Computed values

compound	case	theory	remark	effective coordination number of O	mean bond length of O [Å]
polar orthorhombic (Pca21) HfO2 with Ba on 3.12% of the cation sites and Nb on 6.25% of the cation sites	stress-free, one quasi-random Hf29Nb2BaO64 cell	r²SCAN+rVV10	-	3.3	2.125
titanium-doped tetragonal-phase Hf₀.₅Zr₀.₅O₂ (P42/nmc), doping level 3.12% of cation sites	zero stress, one Zr₁₆Hf₁₅TiO₆₄ special quasirandom structure (SQS)	r²SCAN+rVV10	-	3.2	2.134
monoclinic (P21/c) Hf0.5Zr0.5O2 with Y on 6.25% of the cation sites and compensating vacancies on 1.56% of the O sites	clamped to the polar phase's (001) plane at -1% biaxial strain, in its own lowest orientation, one quasi-random Hf15Zr15Y2O63 cell	r²SCAN+rVV10	-	3.4	2.126
charge-compensated Ca-doped tetragonal Hf₀.₅Zr₀.₅O₂ (P42/nmc) with Ca on 6.25% of cation sites and vacancies on 3.12% of O sites	polar-phase (001) in-plane lattice, ε_∥ = 0%, this phase in its lowest-energy epitaxial orientation, single quasirandom Hf₁₅Zr₁₅Ca₂O₆₂ supercell	r²SCAN+rVV10	the tetragonal cell is distorted, and is tetragonal only on average	3.4	2.146
Ti-doped polar orthorhombic Hf₀.₅Zr₀.₅O₂ (Pca2₁) with Ti on 12.5% of cation sites	zero stress, one Hf₁₄Zr₁₄Ti₄O₆₄ special quasirandom structure (SQS)	r²SCAN+rVV10	-	3.3	2.114
charge-compensated Gd-doped tetragonal Hf₀.₅Zr₀.₅O₂ (P42/nmc) with Gd on 6.25% of cation sites and vacancies on 1.56% of O sites	polar-phase (111) in-plane lattice, ε_∥ = 0%, this phase in its lowest-energy epitaxial orientation, single quasirandom Hf₁₅Zr₁₅Gd₂O₆₃ supercell	r²SCAN+rVV10	the tetragonal cell is distorted, and is tetragonal only on average	3.4	2.154
tetragonal (P42/nmc) Hf0.5Zr0.5O2 with Si on 18.8% of the cation sites	stress-free, one quasi-random Hf13Zr13Si6O64 cell	r²SCAN+rVV10	the tetragonal cell is distorted, and is tetragonal only on average	2.4	1.956
germanium-doped Hf₀.₅Zr₀.₅O₂, monoclinic P21/c polymorph, 6.25% cation-site doping	polar-phase (111) in-plane lattice, ε_∥ = +2%, this phase in its lowest-energy epitaxial orientation, single quasirandom Hf₁₅Zr₁₅Ge₂O₆₄ supercell	r²SCAN+rVV10	-	3.3	2.110
Al–Ge co-doped polar o-phase ZrO₂ (Pca2_1) with Al on 6.25% and Ge on 3.12% of cation sites, compensated by vacancies on 1.56% of O sites	zero stress, one Zr₂₉Al₂GeO₆₃ special quasirandom structure (SQS)	r²SCAN+rVV10	the polar phase is strongly distorted	3.1	2.103
Sn-doped antipolar orthorhombic Pbca Hf₀.₅Zr₀.₅O₂ with 6.25% of the cation sites occupied by Sn	zero stress, one Hf₁₅Zr₁₅Sn₂O₆₄ special quasirandom structure (SQS)	r²SCAN+rVV10	-	3.5	2.139
charge-compensated Al-doped tetragonal Hf₀.₅Zr₀.₅O₂ (P42/nmc) with Al on 12.5% of cation sites and vacancies on 3.12% of O sites	polar-phase (111) in-plane lattice, ε_∥ = +2%, this phase in its lowest-energy epitaxial orientation, single quasirandom Hf₁₄Zr₁₄Al₄O₆₂ supercell	r²SCAN+rVV10	the tetragonal cell is distorted, and is tetragonal only on average	3.0	2.086
monoclinic (P21/c) HfO2 with La on 6.25% of the cation sites, Ce on 3.12% of the cation sites and compensating vacancies on 1.56% of the O sites	stress-free, one quasi-random Hf29La2CeO63 cell	r²SCAN+rVV10	-	3.3	2.138
Ga-doped m-Hf₀.₅Zr₀.₅O₂ (P21/c), 6.25 cat% Ga, with 1.56% compensating O vacancies	polar-phase (001) in-plane lattice, ε_∥ = -3%, this phase in its lowest-energy epitaxial orientation, single quasirandom Hf₁₅Zr₁₅Ga₂O₆₃ supercell	r²SCAN+rVV10	-	3.3	2.095
planar-constrained hexagonal h-ZnO with 25% of the cations replaced by Na and 25% by Ga	zero stress, one Zn₂₄Na₁₂Ga₁₂O₄₈ special quasirandom structure (SQS)	r²SCAN+rVV10	-	4.0	2.009
polar orthorhombic (Pca21) HfO2 with In on 6.25% of the cation sites and Ta on 6.25% of the cation sites	stress-free, one quasi-random Hf28In2Ta2O64 cell	r²SCAN+rVV10	-	3.4	2.125
charge-compensated Sm-doped tetragonal Hf₀.₅Zr₀.₅O₂ (P42/nmc) with Sm on 6.25% of cation sites and vacancies on 1.56% of O sites	zero stress, one Hf₁₅Zr₁₅Sm₂O₆₃ special quasirandom structure (SQS)	r²SCAN+rVV10	the tetragonal cell is distorted, and is tetragonal only on average	3.4	2.152
polar Pca2₁ Hf₀.₅Zr₀.₅O₂ containing Zn on 9.38% of cation sites together with compensating O-site vacancies on 4.69% of O sites	zero stress, one Zr₁₅Hf₁₄Zn₃O₆₁ special quasirandom structure (SQS)	r²SCAN+rVV10	-	3.4	2.124
antipolar Pbca phase of ZrO₂ with Lu and Ta substituted on 6.25% and 6.25% of the cation sites, respectively	zero stress, one Zr₂₈Lu₂Ta₂O₆₄ special quasirandom structure (SQS)	r²SCAN+rVV10	-	3.4	2.142
Ti-doped antipolar orthorhombic Pbca Hf₀.₅Zr₀.₅O₂ with 6.25% of the cation sites occupied by Ti	polar-phase (111) in-plane lattice, ε_∥ = -1%, this phase in its lowest-energy epitaxial orientation, single quasirandom Hf₁₅Zr₁₅Ti₂O₆₄ supercell	r²SCAN+rVV10	-	3.4	2.124
HfO₂ (polar orthorhombic, No. 29) doped with Sc and Nb on 3.12% and 3.12% of the cation sites respectively	zero stress, one Hf₃₀ScNbO₆₄ special quasirandom structure (SQS)	r²SCAN+rVV10	-	3.4	2.127
(Gd, Si)-codoped ZrO₂ in the antipolar Pbca structure (6.25% and 3.12% cation substitution, respectively, with compensating vacancies at 1.56% of O sites)	zero stress, one Zr₂₉Gd₂SiO₆₃ special quasirandom structure (SQS)	r²SCAN+rVV10	-	3.2	2.117
(La, Al)-codoped ZrO₂ in the antipolar Pbca structure (3.12% and 3.12% cation substitution, respectively, with compensating vacancies at 1.56% of O sites)	zero stress, one Zr₃₀LaAlO₆₃ special quasirandom structure (SQS)	r²SCAN+rVV10	-	3.3	2.138
Sn-doped polar orthorhombic Hf₀.₅Zr₀.₅O₂ (Pca2₁) with Sn on 6.25% of cation sites	(001) film, equibiaxial strain +2%, one SQS realization, cell contents Hf₁₅Zr₁₅Sn₂O₆₄	r²SCAN+rVV10	-	3.3	2.144
Gd–Ti co-doped polar o-phase ZrO₂ (Pca2_1) with Gd on 6.25% and Ti on 3.12% of cation sites, compensated by vacancies on 1.56% of O sites	zero stress, one Zr₂₉Gd₂TiO₆₃ special quasirandom structure (SQS)	r²SCAN+rVV10	-	3.3	2.143